First-principles data

We ran HSE on monoclinic CsAg3Hg2SnAs4Te2Se10 (space group C2) and found that its theoretical smallest valence-to-conduction band separation at the same k-point is 1.76 eV and its theoretical band gap in the presence of spin-orbit coupling is 1.64 eV.